First-principles data

Calculations on an isolated neutral Mg–Ge atom pair (head-on impact, CM-frame energies, lowest electronic state obtained) with scalar-relativistic MP2 (remark: not checked against measurements) yield a distance of closest approach (at 1 eV) of 1.976 Å, a distance of closest approach (at 3 eV) of 1.802 Å, a distance of closest approach (at 10 eV) of 1.515 Å, a distance of closest approach (at 30 eV) of 1.191 Å, a distance of closest approach (at 100 eV) of 0.897 Å and a distance of closest approach (at 300 eV) of 0.680 Å.
With scalar-relativistic CCSD(T), we obtain for an isolated neutral Cr–Ga atom pair (head-on impact, CM-frame energies, lowest electronic state obtained) (remark: not checked against measurements) a distance of closest approach (at 1 eV) of 1.948 Å, a distance of closest approach (at 3 eV) of 1.782 Å, a distance of closest approach (at 10 eV) of 1.523 Å, a distance of closest approach (at 100 eV) of 0.992 Å, a distance of closest approach (at 300 eV) of 0.750 Å and a distance of closest approach (at 1000 eV) of 0.530 Å.
Calculations on an isolated pair of neutral F and Ge atoms (lowest electronic state found, head-on collision, by centre-of-mass energy) with scalar-relativistic LDA (remark: not checked against measurements) yield a distance of closest approach (at 1 eV) of 1.275 Å, a distance of closest approach (at 3 eV) of 1.240 Å, a distance of closest approach (at 10 eV) of 1.153 Å, a distance of closest approach (at 30 eV) of 1.019 Å, a distance of closest approach (at 100 eV) of 0.824 Å and a distance of closest approach (at 300 eV) of 0.613 Å.
With scalar-relativistic LDA, we obtain for an isolated neutral Ca–Tc atom pair (head-on impact, CM-frame energies, lowest electronic state obtained) (remark: not checked against measurements) a distance of closest approach (at 1000 eV) of 0.572 Å and a distance of closest approach (at 3000 eV) of 0.3923 Å.
Calculations on an isolated neutral W–Re atom pair (head-on impact, CM-frame energies, lowest electronic state obtained) with scalar-relativistic LDA (remark: not checked against measurements; lacks spin-orbit coupling, which matters here) yield a distance of closest approach (at 1 eV) of 1.626 Å, a distance of closest approach (at 3 eV) of 1.593 Å, a distance of closest approach (at 10 eV) of 1.512 Å, a distance of closest approach (at 30 eV) of 1.381 Å and a distance of closest approach (at 100 eV) of 1.182 Å.
Calculations on an isolated neutral Sb–Cs atom pair (head-on impact, CM-frame energies, lowest electronic state obtained) with scalar-relativistic CCSD(T) (remark: not checked against measurements) yield a distance of closest approach (at 1 eV) of 2.567 Å, a distance of closest approach (at 3 eV) of 2.286 Å, a distance of closest approach (at 10 eV) of 1.966 Å, a distance of closest approach (at 30 eV) of 1.660 Å, a distance of closest approach (at 100 eV) of 1.315 Å and a distance of closest approach (at 300 eV) of 1.025 Å.
With scalar-relativistic PBE0, we obtain for an isolated pair of neutral Ge and Ru atoms (lowest electronic state found, head-on collision, by centre-of-mass energy) (remark: not checked against measurements) a distance of closest approach (at 1000 eV) of 0.620 Å and a distance of closest approach (at 3000 eV) of 0.4481 Å.
With scalar-relativistic CCSD(T), we obtain for an isolated neutral Ar–Cd atom pair (head-on impact, CM-frame energies, lowest electronic state obtained) (remark: not checked against measurements) a distance of closest approach (at 1 eV) of 2.453 Å, a distance of closest approach (at 3 eV) of 2.080 Å, a distance of closest approach (at 10 eV) of 1.707 Å, a distance of closest approach (at 30 eV) of 1.396 Å, a distance of closest approach (at 100 eV) of 1.071 Å and a distance of closest approach (at 300 eV) of 0.817 Å.
With scalar-relativistic Hartree-Fock, we obtain for an isolated neutral Co–Nb atom pair (head-on impact, CM-frame energies, lowest electronic state obtained) (remark: not checked against measurements) a distance of closest approach (at 3000 eV) of 0.4176 Å.
Calculations on an isolated pair of neutral B and Sc atoms (lowest electronic state found, head-on collision, by centre-of-mass energy) with scalar-relativistic MP2 (remark: not checked against measurements) yield a distance of closest approach (at 1 eV) of 1.498 Å, a distance of closest approach (at 3 eV) of 1.366 Å, a distance of closest approach (at 10 eV) of 1.139 Å, a distance of closest approach (at 30 eV) of 0.928 Å, a distance of closest approach (at 100 eV) of 0.708 Å and a distance of closest approach (at 300 eV) of 0.4942 Å.
With scalar-relativistic r²SCAN, we obtain for an isolated neutral N–Mg atom pair (head-on impact, CM-frame energies, lowest electronic state obtained) (remark: not checked against measurements) a distance of closest approach (at 1000 eV) of 0.2883 Å and a distance of closest approach (at 3000 eV) of 0.1601 Å.
With scalar-relativistic r²SCAN, we obtain for an isolated neutral Cu–Pt atom pair (head-on impact, CM-frame energies, lowest electronic state obtained) (remark: not checked against measurements; lacks spin-orbit coupling, which matters here) a distance of closest approach (at 1 eV) of 1.760 Å, a distance of closest approach (at 3 eV) of 1.688 Å, a distance of closest approach (at 10 eV) of 1.540 Å, a distance of closest approach (at 30 eV) of 1.346 Å and a distance of closest approach (at 100 eV) of 1.100 Å.